Simulation summary

LuInSe2 (space group R3m), +0.5% biaxial strain in the (0001) plane by HSE06 → length of lattice vector a 4.072 angstrom, unit-cell parameter c 23.50 angstrom, D_calc 6.608 g/cm3, mean nearest-neighbour (NN) spacing 2.940 angstrom, shortest In–X distance (X in the first shell) 3.273 angstrom, first-shell In bond distance (max.) 3.364 angstrom